{"compound": "an O vacancy near the interface of SiO2 on Si0.5Ge0.5(001) strained to Si", "system": "0.1 Å into the Si0.5Ge0.5 from interface 2, at a site bonded to 2 Si", "method": "HISS", "remark": "one site in one model; shallow levels aren't counted", "stable charge across the gap of Si0.5Ge0.5 [e]": 0.00}